At the MACE-MPA-0 (machine-learned potential) level, ordered CdSn0.5Ge0.5O3 in No. 146 shows a stiffness matrix element C44 of 70.18 GPa.